Computed values

At the PBE0-D3(BJ)//ωB97X-D3(BJ) level, gaseous ZnMe(NHtBu) (name: (tert-butylamido)(methyl)zinc) (remark: not checked against measurements; the ion is at best metastable) shows an adiabatic electron affinity EA_ad of -0.29 eV and a negative-ion vertical detachment energy of 0.37 eV.

At the optB88-vdW//rev-vdW-DF2 level, an adsorbed layer of CN on Si-terminated NbSi2(10-12) (supercell area of 1.53 nm²) (remark: not checked against measurements; the surface itself rearranges; at best metastable in rev-vdW-DF2; may be far too high, as forms that rebuild the surface were set aside) shows a ΔEf per adsorbate at θ = 13.0 nm⁻² (ref. CH4(g), NH3(g), H2(g)) of 2.44 eV.

At the ωB97M-V//ωB97X-D3(BJ) level, the Al(CH3CH)(C2H5)2 + CH4 abstraction channel of the gas-phase Al(C2H5)3 + CH3 reaction shows a molar reaction enthalpy ΔrH at T = 298 K of -52.9 kJ/mol, a ΔG_rxn (100 °C, 1 bar) of -53.3 kJ/mol, a ΔG_rxn (200 °C, 1 bar) of -53.3 kJ/mol, a ΔG_rxn (300 °C, 1 bar) of -53.2 kJ/mol and a ΔG_rxn (400 °C, 1 bar) of -53.1 kJ/mol.

According to r²SCAN, an O atom (bonded to 1 In and 2 Ga; 2.55 Å from the defect) at an O vacancy holding one H (charge -1; as H on metal; the missing O was bonded to 2 Ga and 1 Zn; nearest metals Ga at 1.4 Å, Ga at 1.4 Å, Zn at 1.9 Å, Ga at 3.8 Å and In at 3.8 Å) in low-density non-crystalline InGaZnO4 (mass density 5.24 g/cm³) (remark: not checked against measurements; a learned potential made the glass; metals trap two of the electrons, and in HSE06 such forms are almost never as stable as charge +1; without the cell's charged background, about 0.2 eV higher per unit of positive charge; with the core hole its sign may differ) has a ΔEB(O 1s, initial state) with respect to the pristine-film O average of 0.02 eV and an O 1s binding energy shift in the initial-state approximation, relative to the same atom without the defect of -0.15 eV.

At the ωB97X-D3(BJ) level, the transition state of the gas-phase protolysis Si(CH3)3(N(CH3)2) + CH3OH → Si(CH3)2(N(CH3)2)(OCH3) + CH4 (on the S = 0 spin surface) shows a Si-C distance (breaking bond) of 2.30 Å, a Mayer bond order of the breaking Si–C bond of 0.62, a H-O distance (breaking bond) of 1.11 Å, a Mayer bond order of the breaking H–O bond of 0.55, a forming Si–O bond length of 1.97 Å and a Mayer bond order of the forming Si-O bond of 0.54.

According to r2SCAN+rVV10, Hf/C co-substituted zinc-blende AlN with cation-site Hf and anion-site C fractions of 8.33% and 8.33% respectively (unstressed, disorder represented by a single Al44Hf4C4N44 quasirandom cell) (remark: not checked against measurements) has an energy relative to the wurtzite phase of 75.7 meV per formula unit.

At the TASK on r2SCAN geometries level, heavily zirconium-doped β-Ga2O3 (C2/m) with dopants occupying 4.17% of the gallium sites (1.6×10²¹ atoms/cm³) (ordered array of neutral impurities, 6 nearest-neighbor O, pure host's r2SCAN lattice, local symmetry Cs, spin-orbit coupling neglected) (remark: the same calculation in HSE06 missed its lab check) shows a calculated band gap change of the undoped host at the same electron concentration in a jellium background of -0.056 eV, an increase in the absorption threshold energy on adding the same number of electrons to the undoped host in jellium of 1.247 eV, an optical effective mass for the same electron doping modelled by a uniform neutralising background instead of dopants of 0.490 m_0 and an unscreened Drude plasma energy with the dopants replaced by jellium at the same free-electron density of 2.11 eV.

According to transition-state theory on ωB97M-V//r2SCAN+rVV10, the reaction Si-H* + SiH2Cl2 → Si-SiH2Cl* + HCl (ligand exchange on a hydrogen-ended surface) on (2×1)-reconstructed Si0.5Ge0.5(100) surface with each dimer atom capped by a single hydrogen atom (1.22 nm² supercell) (remark: not checked against measurements; one random arrangement of the alloy) has a log10 of the number of barrier crossings per second per free site from the gas at 1 Torr, 100 °C of -21.7, a log10 of the number of barrier crossings per second per free site from the gas at 1 Torr, 200 °C of -16.7, a log10 of the number of barrier crossings per second per free site from the gas at 1 Torr, 300 °C of -13.4, a log10 of the number of barrier crossings per second per free site from the gas at 1 Torr, 400 °C of -11.0, a lg(k/s⁻¹), adsorbed state → TS, at 100 °C of -14.8 and a lg(k/s⁻¹), adsorbed state → TS, at 200 °C of -9.0.

According to RPBE//rev-vdW-DF2, the reaction CH3N(CH3)CH2CH2NCH3* → CH3N(CH3)CH2CHNCH3* + H* on Si-terminated CoSi2(111) (remark: not checked against measurements) has a reaction energy for separately adsorbed reactants and products of 0.19 eV.

According to B2GP-PLYP-D3(BJ)//ωB97X-D3(BJ), the electron-induced dipolar dissociation of gaseous IrOCl4 into Cl⁻ and IrOCl3⁺ (remark: not checked against measurements) has a thermodynamic threshold (T = 0 K) of 7.86 eV.

According to a mean-field microkinetic model on optB88-vdW//rev-vdW-DF2 (worse than guessing on published processes), thermal ALD of Rh on Rh(111) from RhCl3, then (CH3)2NNH2 (doses: 10 Pa for 2 s then 100 Pa for 10 s, with 5 s purges) (remark: this model missed its lab check; no growth of Rh; that may be false, as this functional puts deposition too far uphill; not yet steady) has a net GPC (Rh, 200 °C) of 0.020 atoms/nm².

At the rev-vdW-DF2//r2SCAN+rVV10 level, the reaction MgBr* + F* → Mg vacancy + MgFBr(g) at a top Mg atom (originally bonded to 5 F) on (110) MgF2 surface (1.58 nm² supercell) (remark: not checked against measurements; a state may be metastable) shows an etch product desorption energy of 4.16 eV.